tetragonal Pd3CuGa2 (space group P4/mmm, no. 123), (110) surface plane, slab thickness = 8.9 Å by DFT-PBEsol -> γ_surf 1.13 J m⁻²
LaHfSbO6 (space group P312), (11-20) surface, 8.1 Å film by SevenNet-l3i5 (machine-learned potential) -> γ_surf 1.17 J m⁻²
trigonal BaCaAg2Zn2 (space group P-3m1, no. 164), (11-20) surface plane, slab thickness = 4.7 Å by hybrid DFT (HSE06) (remark: doubtful: it includes the strain energy of another functional's geometry) -> γ_surf 0.69 J m⁻²
monoclinic Au9Sn (space group C2/m, no. 12), (010) surface plane, slab thickness = 8.3 Å by GAM (remark: doubtful: it includes the strain energy of another functional's geometry) -> γ_surf 0.60 J m⁻²
orthorhombic Y3Ni2Si2 (space group Immm, no. 71), (100) surface plane, slab thickness = 10.0 Å by vdW-DF3-opt2 (remark: doubtful: it includes the strain energy of another functional's geometry) -> γ_surf 1.66 J m⁻²
trigonal BaCaPt2Ga2 (space group P-3m1, no. 164), (11-20) surface plane, slab thickness = 8.8 Å by vdW-DF (remark: doubtful: it includes the strain energy of another functional's geometry) -> γ_surf 0.84 J m⁻²
monoclinic Ti2TaW2Mo4 (space group C2/m, no. 12), (100) surface plane, slab thickness = 12.7 Å by hybrid DFT (HSE06) (remark: doubtful: it includes the strain energy of another functional's geometry) -> γ_surf 3.27 J m⁻²
Y2Ni3 (space group Cmce), (110) surface, 8.8 Å film by DFT (LDA) (remark: doubtful: it includes the strain energy of another functional's geometry) -> γ_surf 1.75 J m⁻²
WSi (space group P4/nmm), (110) surface, 11.2 Å film by DFT (LDA) (remark: doubtful: it includes the strain energy of another functional's geometry) -> γ_surf 2.69 J m⁻²
Sc3PdAg2 (space group P4/mmm), (110) surface, 9.4 Å film by DFT (r2SCAN) -> γ_surf 1.26 J m⁻²
hexagonal TaCu2 (space group P6/mmm, no. 191), (11-20) surface plane, slab thickness = 8.4 Å by rev-vdW-DF2 (remark: doubtful: it includes the strain energy of another functional's geometry) -> γ_surf 2.44 J m⁻²
beta-MoB (space group Cmcm, no. 63), (100) surface plane, slab thickness = 4.7 Å by DFT (r2SCAN) -> γ_surf 3.88 J m⁻²
orthorhombic In4GeS3 (space group Pmmn, no. 59), (100) surface plane, slab thickness = 13.9 Å by r²SCAN+SOC (remark: doubtful: it includes the strain energy of another functional's geometry) -> γ_surf 0.30 J m⁻²
orthorhombic MgCdSSe (space group Pmc21, no. 26), (010) surface plane, slab thickness = 7.2 Å by PET-OMAD-S+D3(BJ) (machine-learned potential) -> γ_surf 0.55 J m⁻²
tetragonal RuSn2 (space group I4/mcm, no. 140), (100) surface plane, slab thickness = 6.4 Å by r²SCAN+SOC -> γ_surf 0.92 J m⁻²
orthorhombic LaNi2GeN (space group Cmcm, no. 63), (100) surface plane, slab thickness = 7.3 Å by vdW-DF-C09 (remark: doubtful: it includes the strain energy of another functional's geometry) -> γ_surf 2.00 J m⁻²